First-principles data

We ran r²SCAN on r²SCAN+rVV10 geometries on reacted MoF6 (split into F5Mo (on Hf and O) and F (on Hf)) on fluorinated (001) surface of monoclinic HfO2 with a bridging F coverage of 7.6 nm⁻² (coverage 0.95 per nm²) (remark: one of several forms of this termination; the surface is metastable, as it has a lower form; other products may be lower) and found that its shift of the vacuum level by the adsorbate (relative to the adsorbate-free surface) is 0.37 eV.

When intact adsorbed SiHMe3 on F/a-Al2O3 at 7.2 F atoms nm⁻² (coverage 0.90 per nm²) is calculated with r²SCAN on r²SCAN+rVV10 geometries (remark: one small patch, and a learned potential made the glass; the surface is metastable, as it has a lower form), the shift of the vacuum level by the adsorbate (relative to the adsorbate-free surface) is -0.93 eV.